formula, space group, system, functional, remark, result
clean Cu(111) surface, -, "C atom (in C6H18N3Sn; bonded to 3 H and N; one of 6 alike) of reacted Sn(NMe2)4 (split into C6H18N3Sn (on Cu) and C2H6N (on Cu)), surface coverage 0.67 nm⁻²", RPBE ΔSCF on r2SCAN+rVV10 geometries, not checked against measurements; other products may be lower, C 1s BE shift vs. C bonded to 3 H and N in Sn(NMe2)4(g) (WF of adsorbate-free surface added) -1.31 eV
a-In-Zn-O (cation ratio In:Zn = 1:2), -, "In atom (bonded to 5 O; 2.67 Å from the defect) at interstitial H (charge -1; as a hydroxyl; nearest metals Zn at 2.7 Å, In at 2.7 Å, Zn at 2.8 Å, Zn at 3.1 Å and Zn at 3.1 Å)", LAK on r2SCAN geometries, "such values missed their lab check, which had only other elements; a learned potential made the glass; it may ionize in a larger cell; metals trap two of the electrons, and in HSE06 such forms are almost never as stable as charge +1; includes a lasting rearrangement of the glass", nuclear quadrupole interaction constant C_Q(¹¹⁵In) 350 MHz
uncharged aqueous species [Hf(C3H6NO3)(OH)3(H2O)], -, "distorted octahedral, singlet, ligand bound by 1 alcohol O and 1 carboxyl O, protonated at amine N; ligand, in any protonation state: L-serinate", B3LYP-D4/C-PCM with no outer waters, -, bond length r(O-H) at the H bearing the most positive charge 0.972 Å; ZPE 433.1 kJ mol⁻¹; CN_Hf 6
Au, "Fm-3m, no. 225", "S_Au at the 60° 1/2⟨110⟩ dislocation, 1/2⟨110⟩(111) slip system, dislocation line along ⟨110⟩, one defect every 8.7 Å along the dislocation", RPBE on PBEsol geometries, the same calculation in r2SCAN missed its lab check in other metals, binding energy to the dislocation (positive = attractive) 0.29 eV
process S(O)2(OH)(OOH) + GeH(GeH3)3 → H2SO4 + GeH(GeH3)2(OGeH3) in the aqueous phase, -, "undissociated solutes at 1 mol L⁻¹ in pure water, no explicit solvent molecules", LC-ωPBE-D3(BJ)/SMD//B3LYP-D4, checked against only a few measurements, free energy of reaction ΔG_r (T = 25 °C) -358.9 kJ mol⁻¹
SiO2 on the polar faces of GaN, -, Ga atom (bonded to 2 O at 1.78 to 2.04 Å and 2 N at 1.91 to 1.92 Å; 2.0 Å from the defect's centre; 0.7 Å into the GaN from the interface at the Ga face (0001) of GaN) at an N vacancy (charge 0; spin moment 1 μB; 1.3 Å into the GaN from the interface at the Ga face (0001) of GaN) in a stack, PBEsol ΔSCF on HSE06 geometries, atoms' shifts narrowly missed their lab check; one small model of the interface; the mean of any spin-split line; atoms move off their sites, Ga 2p BE shift (reference: mean line position inside defect-free GaN) 0.16 eV
"Si(100)-(2×1), with one H on each dimer atom", -, "reaction Si-H* + Ga(NMe2)3 → Si-Ga(NMe2)2* + HNMe2 (ligand exchange on a hydrogen-ended surface), 1.18 nm² cell", r2SCAN+rVV10, "its k-points omit Γ, so the gap may be too wide", "energy of the slab's highest occupied state with respect to vacuum prior to reaction -5.26 eV; slab LUMO energy relative to vacuum before the reaction step -3.56 eV; E_HOMO (slab, vs. vacuum, after reaction, any gas product removed) -4.76 eV"
"three-step thermal ALD of MoSi2 (MoI4 pulse, then SiH4 pulse, then H2 pulse) on Si-terminated hexagonal MoSi2(10-11)", -, "doses: 10 Pa for 2 s then 100 Pa for 10 s then 100 Pa for 10 s, with 5 s purges", a mean-field microkinetic model on r2SCAN+rVV10//rev-vdW-DF2 (worse than guessing on published processes), "this model missed its lab check; growth from the precursor alone may be false; saturation is unsure, as dense layers rebuild the surface; unlimited, CVD-like growth from an endless supply of gas, with solid MoI2 favoured; the amount may depend on the film's assumed reach", net Mo gain per ALD cycle at a substrate temperature of 300 °C 34 atoms/nm²; net Si gain per ALD cycle at a substrate temperature of 300 °C 68 atoms/nm²